{"formula": "non-crystalline Ga2O3", "case": "Ga atom (neighbours O at 1.87, 1.92, 1.94 and 2.09 Å; H at 1.78 Å; nearest metal Ga at 2.91 Å; 1.78 Å from the defect) at an O vacancy holding one H (charge +1; as H on metal; the missing O was bonded to 3 Ga; nearest metals Ga at 1.8 Å, Ga at 2.2 Å, Ga at 2.3 Å, Ga at 3.1 Å and Ga at 3.6 Å)", "xc": "HSE06 ΔSCF on r²SCAN geometries", "remark": "not checked against measurements; a learned potential made the glass; without the cell's charged background, about 0.2 eV higher per unit of positive charge", "Ga 2p core-level shift (CLS) from the mean Ga binding energy in the pristine film [eV]": 0.38}
{"formula": "non-crystalline In–Ga–Zn oxide with [In]:[Ga]:[Zn] = 1:4:1", "case": "metal with a share of the trapped electrons at an O vacancy holding one H (charge -1; with two electrons trapped on metals)", "xc": "HSE06 ΔSCF on r²SCAN geometries", "remark": "not checked against measurements; a learned potential made the glass; without the cell's charged background, about 0.2 eV higher per unit of positive charge; some sites may ionize in a larger cell; some sites include a lasting rearrangement of the glass; most sites are probably less stable than at charge +1", "Ga 2p binding energy minus its mean value in the defect-free film (averaged over 31 Ga sites) [eV]": -0.64, "Ga 2p binding energy minus its mean value in the defect-free film (minimum over 31 Ga sites) [eV]": -1.47, "Ga 2p core-level binding energy shift relative to the Ga average in the defect-free film (maximum over 31 sites where the atom is Ga) [eV]": 0.20, "mean Ga 2p core-level binding-energy shift over the 23 sites bonded to 3 O (relative to the Ga mean in the defect-free film) [eV]": -0.64, "mean Ga 2p core-level binding-energy shift over the 4 sites bonded to 4 O (relative to the Ga mean in the defect-free film) [eV]": -0.59, "In 3d binding energy minus its mean value in the defect-free film (averaged over 11 In sites) [eV]": -0.66}
{"formula": "amorphous indium-gallium oxide (1:5 In:Ga)", "case": "Ga atom (with a share of the trapped electrons; neighbours O at 1.87 and 1.92 Å; H at 1.69 Å; nearest metal Ga at 2.47 Å; 1.69 Å from the defect) at an O vacancy with one H 2.8 Å away (charge -1; as H on metal; the missing O was bonded to 3 Ga; the metals nearest to the vacant site are Ga at 1.5 Å, Ga at 1.7 Å, Ga at 2.2 Å, Ga at 3.2 Å and Ga at 3.3 Å)", "xc": "LAK ΔSCF on r²SCAN geometries", "remark": "not checked against measurements; a learned potential made the glass; metals trap two of the electrons, and in HSE06 such forms are almost never as stable as charge +1; without the cell's charged background, about 0.2 eV higher per unit of positive charge", "Ga 2p core-level shift (CLS) from the mean Ga binding energy in the pristine film [eV]": -0.50}
{"formula": "amorphous Ga-Zn oxide (Ga:Zn = 5:1)", "case": "nearest metal to an H on metal at an O vacancy holding two H (charge 0)", "xc": "r²SCAN ΔSCF", "remark": "not checked against measurements; a learned potential made the glass; some sites include a lasting rearrangement of the glass", "Ga 2p core-level binding energy shift relative to the Ga average in the defect-free film, averaged over the 6 sites bonded to 4 O and 1 H [eV]": -0.25}
{"formula": "pseudomorphic Al0.25Ga0.75N layer on a GaN(0001) substrate", "case": "Ga atom (bonded to 3 N at 1.97 to 2.08 Å and 1 Ga at 2.67 Å; 1.8 Å from the defect's centre; 0.9 Å into the GaN from the interface at the Ga face (0001) of GaN) at an N vacancy (charge -1; 1.6 Å into the GaN from the interface at the Ga face (0001) of GaN) in a stack", "xc": "r²SCAN ΔSCF on HSE06 geometries", "remark": "atoms' shifts narrowly missed their lab check; one small model of the interface; the alloy is an ordered stand-in", "Ga 2p BE shift (reference: mean line position inside defect-free GaN) [eV]": -0.79}